{"formula": "orthorhombic CoGa2O6", "sg": "No. 58", "case": "non-spin-polarized", "xc": "DFT-PBEsol", "near-Fermi-level density of states (DOS, window half-width ≈ 0.4 eV) [states/eV per atom]": 0.915, "ΔE vs. the FM-initialized calculation [meV per Co atom]": 290.8}